Computed values

DFT (r2SCAN) predicts that N_O point defect close to the interface of amorphous Al2O3 on amorphous InGa3Zn2O8 (a-Al2O3 side, 1.8 Å from interface 1, local coordination 2 Al + 1 Ga) (remark: one site in one model; includes a wider rearrangement of the stack; not converged with the cell's size; the same calculation in HSE06 missed its lab check) has a U_eff (q = +2) of 0.71 eV.
DFT (r2SCAN) gives interstitial C near the interface of Al2O3 on 4H-SiC(0001) (0.6 Å into the amorphous Al2O3 from interface 2, the C face, (000-1), of 4H-SiC against Al2O3, bonded to 1 C + 1 O at charge +2, bonded to 1 Al + 1 C + 1 O at charge -4) (remark: one site in one model; includes a wider rearrangement of the stack; the same calculation in HSE06 missed its lab check) a U_eff (q = +1) of -2.20 eV and a U_eff (q = 0) of 4.31 eV.